crystal; symmetry; theory; remark; result
SrPb3O4(30-31) slab; P-62c; r2SCAN meta-GGA; perhaps lowered by a distortion; surface energy 0.41 J/m²
ZnIn2SnP4(110) slab; I-42m; HSE06, as a correction to r²SCAN+rVV10; -; "ionisation energy by HSE06 5.58 eV; electron affinity by HSE06 at the most stable face 4.06 eV"
CdIn2GeN4; Pmn21; the study of doping limits (r²SCAN, against HSE06's band edges); -; "p-type doping limit above the valence-band top 2.21 eV; n-type doping limit below the conduction-band bottom -1.68 eV; higher doping limit 2.21 eV"
ZnBeGe2N4; I-4; r2SCAN meta-GGA; -; formation energy -0.51 eV per atom